Computed values

Task: estimate the r²SCAN+rVV10 result for the reaction Si-H* + SiH2(NEt2)2 → Si-SiH2(NEt2)* + HNEt2 (ligand exchange on a hydrogen-ended surface) on hydrogen-terminated (100) surface of Si₀.₅Ge₀.₅ (2×1 reconstruction, one H per dimer atom) (1.22 nm² surface cell) (remark: one random arrangement of the alloy; the saddle covers only part of the step).
Answer: ZPE shift of the forward reaction barrier, from the adsorbed state 0.12 eV and zero-point correction to ETS, with the separated reactants as the zero of energy 0.12 eV

Task: estimate the r²SCAN+rVV10 result for the reaction O-SnCl* + Sb(SiMe3)3 → O-Sn(Sb(SiMe3)2)* + SiMe3Cl (ligand swap with a co-reactant; following O-H* + SnCl2 → O-SnCl* + HCl; the grafted Sn is bonded to one O and one OH of the surface) on hydroxylated α-cristobalite SiO₂(101) with 4.9 single silanols per nm² (1.63 nm² surface cell).
Answer: ZPE shift of the forward reaction barrier, from the adsorbed state -0.01 eV, zero-point correction to ETS, with the separated reactants as the zero of energy -0.01 eV, zero-point correction to E_ads before reaction 0.00 eV and difference in zero-point energy between the separated products and the separated reactants (products minus reactants) 0.02 eV

Task: estimate the r²SCAN+rVV10 result for the etch step *Zr + *OH + HBr(g) → *Zr-Br + H2O(g) (HBr turning OH into H2O; once the site has reacted with 1 HBr) on bare (001) surface of monoclinic ZrO₂ (1.07 nm² surface cell) (remark: the path doesn't form the gaseous product; the surface is metastable, as it has a lower form).
Answer: zero-point energy term ΔZPE in the reaction barrier from the adsorbed state -0.05 eV and ZPE correction to ETS (referenced to the separated reactants) -0.01 eV

Q: What does r²SCAN+rVV10 give for the reaction SiH3CH3(g) → SiH3* + CH3* (dissociative adsorption; SiH3 goes to the Sn atom and CH3 to the Ge atom) at the two atoms of one dimer (bare Ge and bare Sn) on hydrogen-passivated (2×1) reconstruction of the germanium (001) surface, outside the reaction site (2.56 nm² surface cell) (remark: the saddle covers only part of the step)?
A: The ZPE shift of the forward reaction barrier, from the adsorbed state is 0.00 eV and the zero-point correction to ETS, with the separated reactants as the zero of energy is 0.02 eV.

Task: estimate the r²SCAN+rVV10 result for the etch step Br2(g) → Br (on 1 O) + Br (on 1 Sn) (Br2 breaking its Br-Br bond) on bare (110)-oriented rutile SnO₂ surface (1.29 nm² surface cell) (remark: may be too low, as electrons may enter the slab's coarsely sampled conduction band; sensitive to the slab's thickness).
Answer: zero-point energy term ΔZPE in the reaction barrier from the adsorbed state -0.01 eV and ZPE correction to ETS (referenced to the separated reactants) 0.01 eV

Task: estimate the r²SCAN+rVV10 result for the reaction O-H* + SnMe(NMe2)3 → O-SnMe(NMe2)2* + HNMe2 (first ligand exchange) on (0001) surface of α-Al₂O₃, hydroxylated with 15.3 bridging OH per nm² (1.37 nm² supercell).
Answer: vibrational zero-point contribution to the energy barrier from the adsorbed state -0.11 eV, ΔZPE‡ relative to the separated reactants -0.09 eV and zero-point correction to the adsorption energy of the unreacted molecule 0.01 eV

Task: estimate the r²SCAN+rVV10 result for the etch step *Ti + *OH + HF(g) + NH3(g) → *Ti-F + H2O(g) + NH3(g) (HF turning OH into H2O, with NH3 as the proton's relay, with its F going to Ti) on hydroxylated SrO-terminated (001) surface of tetragonal SrTiO₃ with 3.3 Sr–Sr bridging OH/nm² and 3.3 lattice OH/nm² (1.21 nm² surface cell) (remark: the saddle covers only a later part of the step; the surface is metastable, as it has a lower form).
Answer: change in activation energy on including zero-point energy, with the barrier taken from the path's initial configuration -0.04 eV and ZPE(TS) − ZPE(separated reactants) 0.20 eV

Task: estimate the r²SCAN+rVV10 result for the reaction O-H* + InCl3 → O-InCl2* + HCl (first ligand exchange) on a-InGaZnO₄ (6.9 OH/nm²) (1.16 nm² supercell) (remark: a more strongly bound state lies off this path; one patch of a glass that a learned potential made; the gas binds more strongly elsewhere, from where a barrier would be higher).
Answer: vibrational zero-point contribution to the energy barrier from the adsorbed state -0.11 eV and zero-point correction to the adsorption energy of the unreacted molecule 0.04 eV

Q: What does r²SCAN+rVV10 give for the etch step (*N)SnF3 + HF(g) → *NH + SnF4(g) (HF breaking the last Sn-N back bond; once the site has reacted with 2 HF; Sn in place of the reacting Si atom; the site also has a dative bond to *NH; the site also has a dative bond to *NH2) on NH₂/NH-terminated β-Si₃N₄(0001) (6.0 NH₂/nm², 6.0 NH/nm²) (1.50 nm² surface cell)?
A: The zero-point energy term ΔZPE in the reaction barrier from the adsorbed state is -0.03 eV and the ΔZPE for reactant adsorption is 0.05 eV.

Task: estimate the r²SCAN+rVV10 result for the etch step CH3Cl(g) → CH3 (on 1 Au) + Cl (on 3 Au) (CH3Cl breaking its C-Cl bond) on bare Au(111) surface (1.16 nm² surface cell).
Answer: difference in zero-point energy between the transition state and the adsorbed state (TS minus adsorbed) -0.07 eV, ZPE(TS) − ZPE(separated reactants) -0.05 eV, ΔZPE of adsorption before reaction 0.02 eV and ΔZPE of reaction (separated reactants → product) -0.04 eV

Q: What does r²SCAN+rVV10 give for the etch step (*Si)3SiBr + HF(g) → (*Si)2SiBrF + *SiH (HF breaking the Si-Si back bond) on Si(111), with one Br on each top Si atom (1.15 nm² cell) (remark: other bonds change too)?
A: The zero-point energy term ΔZPE in the reaction barrier from the adsorbed state is -0.11 eV and the ZPE correction to ETS (referenced to the separated reactants) is -0.08 eV.

Task: estimate the r²SCAN+rVV10 result for the reaction AsCl3(g) → AsCl2* + Cl* (dissociative adsorption) at the two atoms of one dimer (bare Ge and bare Ge) on hydrogen-passivated (2×1) reconstruction of the germanium (001) surface, outside the reaction site (2.56 nm² surface cell).
Answer: ZPE shift of the forward reaction barrier, from the adsorbed state -0.01 eV, zero-point correction to ETS, with the separated reactants as the zero of energy 0.00 eV, zero-point correction to E_ads before reaction 0.01 eV and ΔZPE of reaction (separated reactants → product) 0.03 eV